Computed values

monoclinic HfO2, N(i), total magnetic moment 1 μB for q = 0 and 0 μB for q = -1; r²SCAN; mass-weighted displacement ΔQ between the charge states (0/-1) 3.92 amu^½ Å; largest displacement of an atom between the charge states (0/-1) 0.39 Å